Calculated properties

F-terminated α-Al₂O₃(0001) (10.2 F/nm²), ligand transfer F* + SiCl4 → Cl* + SiFCl3, which hands Cl to a top Al atom (originally bonded to 2 O and 2 F; already with 1 Cl in place of as many F), periodic surface cell, 1.37 nm² in area by r²SCAN+rVV10 (remark: the starting surface has a lower form) => q_TS(Al) of the reacting atom (Bader) 2.54 e, q_TS(F) of the reacting atom (Bader) -0.91 e, q_TS(Si) of the reacting atom (Bader) 2.97 e, q_TS(Cl) of the reacting atom (Bader) -0.74 e